First-principles data

According to LDA, InVTe4 (P21/m) (spins ferromagnetic) (remark: doubtful: it includes the strain energy of another functional's geometry) has a ΔE$_{f}$ of -0.2 eV/atom.

According to GFN1-xTB (tight binding), B$_{3}$SbN$_{2}$As$_{2}$ (P3m1) has a calculated bandgap of 0.0 eV.

According to PBE, ordered Si$_{0.125}$Ge$_{0.875}$ (P$\bar{4}$3m) ((001) in-plane biaxial strain of -1.5%) has an atomic volume of 23 A^3/atom.

According to LDA, CrSSe (P3m1) (-4.5% biaxial strain in the (0001) plane, other dimensions held) has a DOS near E$_{F}$ (about ±0.2 eV) of 0.727 states/eV per atom, a mean Fermi velocity ⟨v$_{F}$⟩ of 2.862 10⁵ m/s, a spin polarisation near the Fermi level of 60.55 % and a maximum site-projected spin moment of 2.075 μB.

At the PET-MAD-S 1.6 (machine-learned potential) level, CuAuSn (I4/mmm) ((110) in-plane biaxial strain of -4.5%) shows an atomic volume of 18 A^3/atom.

At the PBE level, ordered NiSi$_{0.5}$Ge$_{0.5}$ (P4/mmm) shows an atomic volume of 12 A^3/atom.

According to r2SCAN, Hg$_{2}$SnS$_{3}$ (P$\bar{3}$m1) has an atomic volume of 22 A^3/atom.

At the MACE-MPA-0 (machine-learned potential) level, ordered AlAs$_{0.8}$Sb$_{0.2}$ (Cm) shows an atomic volume of 24 A^3/atom.

According to PBE, PdIr$_{3}$GeSi (Pmma) (at 9 gigapascals) has a longest Ge bond length in the first coordination shell of 2.774 Å and a volume change of -3.649 %.

At the r2SCAN level, Cd2Al3GaS8 (C2) (+4.5% biaxial strain in the (010) plane) shows a unit cell dimension a of 8.273 Å, a cell length b of 9.541 Å, a cell parameter along the c axis of 8.273 Å, a mass density of 3.214 g/cm³, a mean nearest-neighbour distance of 2.306 Å and a minimum first-shell distance around Cd of 2.591 Å.

According to LDA, W$_{2}$MoVS$_{8}$ (Pmm2) ((010) in-plane biaxial strain of -0.75%) has an atomic volume of 16 A^3/atom.

According to WC, CaCo$_{2}$Se$_{4}$ (Fd$\bar{3}$m) has a hole effective mass (harmonic mean over directions) of 1.768 m₀.

At the PBE+U level, CaMn$_{3}$Sn$_{4}$O$_{12}$ (Im$\bar{3}$) shows a unit cell dimension a of 7.912 Å.

In experiments on unstrained Cs2SiF6 (cubic, Fm-3m), the refractive index is 1.391 (at 589 nm). At the r2SCAN level, Cs2SiF6 (Fm-3m) (on the lattice of Rb2SiF6) shows a minimum optical phonon frequency ω$_{min}$ at the Γ point (imaginary modes negative) of 92.93 cm^-1, an ε$_{∞}$ (isotropic average) of 2.147, a n$_{avg}$ (long-wavelength limit, mean over directions) of 1.465 and a Δn (n$_{e}$ − n$_{o}$) of 0.000.

According to PET-OMat-S (machine-learned potential), ZnNiSb2 (P-3m1) has an atomic volume of 20 A^3/atom.

According to HSE06@PBE, AlBP$_{2}$ (R3m) has a calculated bandgap of 1.2 eV.

According to r2SCAN, CsCl-type ZnLa (Pm$\bar{3}$m) has a DOS near E$_{F}$ (about ±0.2 eV) of 1.006 states/eV per atom, a mean Fermi velocity ⟨v$_{F}$⟩ of 4.130 10⁵ m/s, an arithmetic mean of the Voigt and Reuss shear moduli of 27.17 GPa, a Young's modulus E in the Hill approximation of 68.84 GPa, an elastic modulus C$_{11}$ of 71.93 GPa and an elastic modulus C$_{12}$ of 37.77 GPa.

At the rev-vdW-DF2 level, NbReS$_{2}$Se$_{2}$ (P$\bar{6}$m2) shows a mass density of 7.219 g/cm³, a mean nearest-neighbour distance of 2.502 Å, a unit cell dimension a of 3.326 Å, a cell parameter along the c axis of 12.03 Å and a mean distance d$_{avg}$ of the 6 nearest atoms from the Nb site of 2.477 Å.

At the PBE level, ordered Zr$_{0.75}$Ti$_{0.25}$O$_{2}$ (I$\bar{4}$2m) ((001) in-plane biaxial strain of +1%) shows a strain energy of 3.264 meV atom⁻¹ and a mean biaxial stress (tension positive) of 4.581 GPa.

According to MACE-MPA-0 (machine-learned potential), ordered Mo$_{0.375}$W$_{0.625}$N (C2/m) (uniaxially strained by +2.4% along [001]) has an atomic volume of 10 A^3/atom.

At the PBE level, PbZnSeTe (R3m) shows an electron effective mass of 0.46 m₀.

According to vdW-DF2, ordered Mg$_{0.6}$Zn$_{0.4}$O (R$\bar{3}$m) has an atomic volume of 10 A^3/atom.

At the MACE-MPA-0+D3(BJ) (machine-learned potential) level, CdHgBe$_{3}$Se$_{5}$ (Imm2) (uniaxially strained by -1.2% along [100]) shows an atomic volume of 21 A^3/atom.

According to WC, TiNbN$_{2}$ (Imma) (in the ZrNbN$_{2}$ lattice) has a DOS near E$_{F}$ (about ±0.4 eV) of 0.520 states/eV per atom.